According to PBEsol, Ga5NP4 [R3m] has an elastic modulus C44 of 47.59 GPa, a Voigt-Reuss-Hill Poisson ratio ν_VRH of 0.268, a H_V (empirical estimate) of 7.650 GPa, an aggregate compressional wave velocity V_P of 6.021 km/s, a polycrystalline shear wave velocity of 3.390 km/s and an elastic-constant Debye temperature T_D of 425.9 K.
According to MACE-MPA-0 (machine-learned potential), Ta4Nb5 [P-3m1] has an elastic modulus C44 of 33.29 GPa, a Voigt-Reuss-Hill Poisson ratio ν_VRH of 0.451, an aggregate compressional wave velocity V_P of 4.056 km/s, a polycrystalline shear wave velocity of 1.211 km/s and an elastic-constant Debye temperature T_D of 156.0 K.